First-principles data

[HISS+SOC] trigonal NiSe2 in #164, +2.4% (0001) biaxial strain, out-of-plane dimension fixed: density of states within about 0.2 eV of the Fermi level = 0.358 states/eV per atom, mean Fermi velocity = 4.824 10⁵ m/s
[vdW-DF] tetragonal HfMnAu4 in #123, under 16 GPa: density of states within about 0.2 eV of the Fermi level = 0.426 states/eV per atom, spin polarisation near the Fermi level = 11.49 %, largest spin moment on one atom = 3.956 μB